DFT results

| Formula | Symmetry | Functional | c_V(298 K) [J g⁻¹ K⁻¹] |
|---|---|---|---|
| CuZn₂AlTe₄ | #121 | r2SCAN+rVV10 | 0.259 |